DFT results

Ba₃Mg₂Al₇ (C2/m, #12) by DFT-PBEsol => density of states within about 0.4 eV of the Fermi level 0.445 states/eV per atom